Computed values

Formula, Space group, System, Method, Remark, Ionization potential (IP) [eV], experimental value
In4AlP2Sb3, C2, "(100) surface, 4.9 Å film", HSE06 hybrid DFT, "doubtful: the run may have ended in a false, metastable or unconverged electronic or spin state", 4.67, -
tetragonal BiBrO, -, "nanosheet, 2 layers thick", r²SCAN+rVV10, -, 7.48, "BiBrO (P4/nmm): ionisation energy = 5.94 eV (as-prepared powder, UPS)"
CdHgZn2Te4, Cm, "(010) surface, 6.6 Å film", HSE06 hybrid DFT, -, 5.81, -
(110)-oriented tetragonal Al₂SSi surface, I4̄2d, d_slab = 3.9 Å, DFT (PBEsol), -, 5.28, -
(112̄0)-oriented trigonal Br₆GeRbSb surface, P312, d_slab = 7.2 Å, PBEsol+D3(BJ), -, 5.94, -
(100)-oriented orthorhombic Al₂As₃Ga surface, Pmn2₁, d_slab = 4.0 Å, HISS, -, 6.26, -
monoclinic S₄SnZr, C2/c, "nanosheet, 2 layers thick", DFT-LDA, -, 6.88, -
(100)-oriented tetragonal Cs₂SnTe₄Zn surface, I4̄2m, d_slab = 4.5 Å, r²SCAN+SOC, -, 5.15, -